First-principles data

An O atom (bonded to 1 In, 1 Ga and 1 Zn; 2.84 Å from the defect) at interstitial H (charge -1; as H on metal; nearest metals Zn at 1.6 Å, Zn at 1.7 Å, In at 3.2 Å, In at 3.4 Å and Zn at 3.4 Å) in low-density amorphous structure of InGaZnO₄ at 5.53 grams per cubic centimetre was studied in LAK on r²SCAN geometries (remark: such values missed their lab check; a learned potential made the glass; usually not the lowest form at this charge), where its ¹⁷O quadrupole coupling constant (C_Q) equals 4.55 MHz.